## orthorhombic WMoSTe3 (Imm2)
LDA results
electron effective mass m*: 0.53 m_e

## WMoN2 (P63/mmc), +3% biaxial strain in the (0001) plane
r2SCAN results
volume per atom: 10.6 Å³/atom

## cubic AuBe (Pm-3m)
TPSS results
formation energy per atom: -0.13 eV atom⁻¹

## rhombohedral Zn3InAlO6 (R3m), 10 GPa
PBEsol results
unit-cell parameter a: 3.220 Å
lattice constant c: 41.10 Å
volumetric mass density: 5.856 g cm⁻³
average distance from each atom to its closest neighbor: 1.936 Å
smallest first-neighbour distance of oxygen: 1.883 Å
d_max from O to its first coordination shell: 2.110 Å

## rhombohedral Hf2Zr5N7 (R-3m), (0001) biaxial strain, ε = -2.25%
PBE results
unit-cell parameter a: 3.166 Å
lattice constant c: 56.59 Å
volumetric mass density: 9.243 g cm⁻³
average distance from each atom to its closest neighbor: 2.260 Å
smallest first-neighbour distance of zirconium: 2.271 Å
d_max from Zr to its first coordination shell: 2.304 Å

## Lu2MnS4 (Fd-3m), +0.5% uniaxial strain along [110]
PBEsol results
remark: doubtful
theoretical E_gap: 0.79 eV

## cubic SrSnO3 (Pm-3m)
HSEsol results
theoretical E_gap: 2.93 eV
measured: SrSnO3 (Pnma): optical gap 3.88 eV (298 K, direct allowed transition, undoped, UV-visible absorption)

## orthorhombic FePt3Ni2 (Pmmm)
PET-OMat-S (machine-learned potential) results
formation energy per atom: -0.15 eV atom⁻¹

## trigonal SnGe2Te3 (P-3m1)
LDA results
theoretical E_gap: 0.25 eV

## tetragonal NaZnP (P4/nmm), [001] axis strained uniaxially by +1.5%
PET-OMAD-S (machine-learned potential) results
strain energy: 0.814 meV/atom
uniaxial stress (tension positive): 0.900 GPa

## orthorhombic ordered Ge0.25Si0.75O2 (Cmmm)
LDA results
volume per atom: 8.1 Å³/atom

## orthorhombic HfO2 (hafnium oxide) (Pca21), +2% [100] uniaxial strain, lateral dimensions fixed
PBE results
average distance from each atom to its closest neighbor: 2.066 Å
smallest first-neighbour distance of oxygen: 2.040 Å
d_max from O to its first coordination shell: 2.353 Å

## PdNi7Ge4Si4 (Pm), -0.8% uniaxial strain along [001]
PBEsol results
theoretical E_gap: 0.00 eV

## monoclinic Li2MnFeO4 (P2)
PET-OMat-S (machine-learned potential) results
compression modulus: 112 GPa

## silicon-II, +2.4% [110] uniaxial strain, lateral dimensions fixed
PBEsol results
D(E) averaged from about 0.2 eV below to about 0.2 eV above E_F: 0.362 states/eV per atom
Fermi velocity averaged over the Fermi surface: 12.69 10⁵ m/s
strain energy: 5.729 meV/atom
uniaxial stress (tension positive): 4.902 GPa

## orthorhombic Li3PSeS3 (Ama2)
PBE results
remark: doubtful
direction-averaged hole mass m_h (harmonic mean): 1.499 m_e

## monoclinic ScSbTe3 (C2/m)
PBE+D3(BJ) results
volumetric mass density: 6.341 g cm⁻³
average distance from each atom to its closest neighbor: 2.937 Å
unit-cell parameter a: 14.07 Å
cell parameter along the b axis: 4.034 Å
lattice constant c: 10.18 Å
angle between the a and c axes of the conventional cell: 94.84 deg

## monoclinic InGa5N4As2 (Cm)
MACE-MPA-0 (machine-learned potential) results
formation energy per atom: -0.17 eV atom⁻¹

## Heusler MnFe2Ge
PBE results
volumetric mass density: 8.626 g cm⁻³
average distance from each atom to its closest neighbor: 2.464 Å
unit-cell parameter a: 5.690 Å
mean Fe-site bond distance (CN = 8): 2.464 Å

## SnGeSeTe, sheet, +1% uniaxial strain along a shortest lattice vector
rev-vdW-DF2 results
remark: doubtful
ionization potential: 4.92 eV

## cubic ordered Ta0.5Nb0.5Co2 (F-43m), [001] axis strained uniaxially by +2%
PBEsol results
net magnetic moment μ: 0.14 Bohr magnetons per atom

## SiGe3O8 (Immm), +3% biaxial strain in the (001) plane, other dimensions held
PBEsol results
strain energy: 32.66 meV/atom
half-trace of the in-plane stress tensor (compression negative): 18.51 GPa

## tetragonal PdCoGaAl (P4mm), 6 GPa
PBEsol results
net magnetic moment μ: 0.11 Bohr magnetons per atom

## In4GaN2As3 (R3m)
LAK results
theoretical E_gap: 0.00 eV